Calculations on the etch step (*N)SiF3 + H2S(g) → *NH + SiF3(SH)(g) (H2S breaking the last Si-N back bond; once the site has reacted with 2 HF; the site also has a dative bond) on β-Si3N4(0001) with 6.0 NH2 and 6.0 NH per nm² (1.50 nm² cell) with HSE06-D3(BJ)//r2SCAN+rVV10 with a CCSD(T) cluster correction (remark: not checked against measurements; the reference surface relaxed to a lower form) yield an adsorption energy before reaction (negative if bound) of -0.35 eV. With HSE06-D3(BJ)//r2SCAN+rVV10 with a CCSD(T) cluster correction, we obtain for the reaction O-SiHCl2* + H2O2 → O-SiHCl(OOH)* + HCl (co-reactant's ligand exchange; following O-H* + SiHCl3 → O-SiHCl2* + HCl; the grafted Si is bonded to one O of the surface) on α-cristobalite SiO2(101) with 4.9 single silanols per nm² (1.63 nm² cell) (remark: not checked against measurements) an adsorption energy before reaction (negative if bound) of -0.59 eV, a reaction energy (from the separated reactants to the separated products) of -0.18 eV, a reaction energy (from the separated reactants to the adsorbed products, before desorption) of -0.48 eV and a desorption energy of the gaseous product of 0.30 eV. Calculations on the etch step (*Si)2(*SiCl)Si• + Cl2(g) → (*Si)2(*SiCl)SiCl + Cl(g) (the dangling bond taking Cl from Cl2) on dimerized Si(100)-(2×1) with one terminal Si-Cl bond per dimer atom (periodic slab with a lateral area of 1.18 nm²) with HSE06-D3(BJ)//r2SCAN+rVV10 with a ωB97M-V cluster correction (remark: not checked against measurements; without the halogen atom's spin-orbit coupling) yield an adsorption energy before reaction (negative if bound) of -0.27 eV and a reaction energy (from the separated reactants to the separated products) of -1.72 eV. With rev-vdW-DF2//r2SCAN+rVV10, we obtain for the etch step CF3I(g) → CF3 (on 1 O and 2 Sr) + I (on 2 Sr), with the surface's Ti-O, Sr-O and Sr-O parted (CF3I breaking its C-I bond) on tetragonal SrTiO3(001) (clean, SrO-terminated) (lateral cell area of 1.21 nm²) (remark: not checked against measurements) an adsorption energy before reaction (negative if bound) of -0.88 eV and a reaction energy (from the separated reactants to the product) of -3.32 eV. With RPBE//r2SCAN+rVV10, we obtain for the reaction O-H* + Al(acac)3 → O-Al(acac)2* + Hacac (first ligand exchange) on hydroxylated α-Al2O3(0001), with 15.3 bridging OH per nm² (1.37 nm² cell) (remark: not checked against measurements; a bond of the adsorbed molecule has already changed; includes a rearrangement of the surface) an adsorption energy before reaction (negative if bound) of 1.58 eV. Calculations on the reaction O-H* + Zr(NMe2)4 → O-Zr(NMe2)3* + HNMe2 (first ligand exchange) on Ge(100)-(2×1), with one OH and one H on each dimer, and every OH on the same side of the row (1.28 nm² cell) with rev-vdW-DF2//r2SCAN+rVV10 (remark: not checked against measurements) yield an adsorption energy before reaction (negative if bound) of -1.16 eV, a reaction energy (from the separated reactants to the separated products) of -1.22 eV, a reaction energy (from the separated reactants to the separated products, at the best site found) of -1.40 eV, a reaction energy (from the separated reactants to the adsorbed products, before desorption) of -2.05 eV and a desorption energy of the gaseous product of 0.84 eV. Calculations on the etch step (*N)(*O)2SiF + HCl(g) → (*O)2SiClF···*NH (HCl adding across the Si-N back bond) on amorphous Si2N2O with surface concentrations [NH2] = 1.7 nm⁻², [OH] = 3.4 nm⁻² and [NH] = 3.4 nm⁻² (at the Si that starts bonded to F at 1.59, O at 1.62, O at 1.62 and N at 1.70 Å, 1.18 nm² cell) with HSE06-D3(BJ)//r2SCAN+rVV10 (remark: not checked against measurements; a proton is already shared or passed in the adsorbed state; one patch of a glass that a learned potential made; one site of one small amorphous model; the surface is metastable, as it has a lower form) yield an adsorption energy before reaction (negative if bound) of -0.72 eV. Calculations on the reaction O-H* + Zn(acac)2 → O-Zn(acac)* + Hacac (first ligand exchange) on hexagonal wurtzite ZnO(0001) surface hydroxylated with 5.6 bridge-bonded OH per nm² (1.08 nm² slab cell) with rev-vdW-DF2//r2SCAN+rVV10 (remark: not checked against measurements; a bond of the adsorbed molecule has already changed; the polar slab has an unscreened field) yield an adsorption energy before reaction (negative if bound) of -1.68 eV.